Calculated properties

We ran WC on copper mercury aluminum selenide (CuHg2AlSe4) (Cm, #8) (+2% strain applied along the [001] axis) and found that its volume is 24.5 A^3/atom. We ran MACE-MPA-0 (machine-learned potential) on aluminum telluride (AlTe) (Fm-3m, #225) and found that its volume is 25.4 A^3/atom. We ran PBEsol on MnAg9Au2 (P4/mmm) and found that its volume is 16.5 A^3/atom. We ran PBEsol+DMFT on V2SSe3 (Pmn21, #31) (+3% (001) biaxial strain, out-of-plane dimension fixed) and found that its largest local d moment surviving at long times in the paramagnet is 0.867 μB, its highest instantaneous on-site magnetic moment of the d electrons is 1.968 μB and its quasiparticle mass enhancement is 1.797. We ran r2SCAN on α-Ti (P63/mmc, #194) (remark: doubtful: the average over energy may be far from the value at the Fermi level itself, and can even change the other way) and found that its electronic density of states near the Fermi level (within about 0.2 eV) is 0.938 states/eV per atom. We ran PBEsol on Cu2HgGeS4 (Ama2, #40) and found that its electronic density of states near the Fermi level (within about 0.4 eV) is 0.336 states/eV per atom and its energy difference ΔE with respect to the I-42m ordered configuration is 88.11 meV/atom. We ran r2SCAN+D3(BJ) on C14N2H6SeS (P1, #1) and found that its volume is 11.4 A^3/atom. When TiSiO4 (Pmmm) (-3% biaxial strain in the (001) plane, other dimensions held) is calculated with rigid-ion Morse (force field), the E_strained − E_unstrained is 38.79 meV/atom and the mean in-plane stress (negative in compression) is -23.77 GPa.